Simulation summary

GGA-PBEsol gives Be migration in bulk Rh (remark: the same calculation in r2SCAN missed its lab check) an energy of substitutional Be relative to the lowest-energy Be configuration there of 0.00 eV, a ΔE(Be_Rh–V_Rh) vs. the lowest-energy Be configuration there of 2.04 eV and an energy penalty for Be as an interstitial or interstitialcy relative to its most stable state there of 1.51 eV.